We ran MS-B86bl on ordered RuAsTe₀.₅Se₀.₅ (space group P1̄, No. 2) (same cell size and shape as Fe₂As₂TeSe) and found that its mean electron mass is 0.83 m_e.